| Crystal | Functional | Remark | Average bonded In-O interatomic distance [Å] | Average bonded Sn-O interatomic distance [Å] |
|---|---|---|---|---|
| amorphous oxide of indium and tin, metal atomic ratio 1:1 | r²SCAN | a learned potential made the glass | 2.194 | 2.082 |